Simulation summary

## K3MoO5 (I4/m, tetragonal)
DD-r2SCANH with spin-orbit coupling results
computed band gap: 5.67 eV

## VSbF8 (P-1, triclinic)
r2SCAN+rVV10 results
net magnetic moment: 0.00 μB per atom